Computed values

Crystal; Symmetry; Method; Result
TaCuZn2; P4/mmm, no. 123; DFT (r2SCAN); "modulus of rigidity 71.5 GPa; tensile modulus 185 GPa; Poisson ratio 0.30; mass per unit volume 11.1 g cm⁻³; bulk modulus B 152 GPa; universal anisotropy index A^U 1.3"
Ti2Pt2In; P4/mbm; DFT (r2SCAN); "bare conduction-electron plasma energy E_p 4.06 eV; minimum unscreened ħω_p over polarizations 2.79 eV; first (lowest) plasmon energy 12.87 eV; fraction of incident sunlight absorbed by an opaque specimen 41 %; luminous transmittance T_lum for a 10 nm thin film 19 %; width of the hyperbolic region 0.00 eV"
Zr5Ge4; P6_3/mcm, no. 193; DFT (r2SCAN); "real part of the dielectric constant at a wavelength of 633 nm 5.8; dielectric loss factor ε″ at 633 nm wavelength 22"
YbBe2H6; P-1, no. 2; hybrid DFT (HSE06); "theoretical E_g (direct) 1.88 eV; theoretical fundamental gap including spin–orbit effects 1.31 eV; theoretical spin-orbit-corrected direct band-gap energy 1.34 eV"